Computed values

LuDyFe4 [F-43m]
functional: PBEsol
mean atomic volume: 14.5 Å³/atom

ScAl3O6 [Cm]
functional: MACE-MPA-0 (machine-learned potential)
mean atomic volume: 9.9 Å³/atom

Fe3PtNi3 [R3m], (0001)-plane biaxial strain: -1.2%
functional: EAM (force field)
mean atomic volume: 11.5 Å³/atom

Ti5CN4 [I4/m]
functional: r2SCAN
mean atomic volume: 9.6 Å³/atom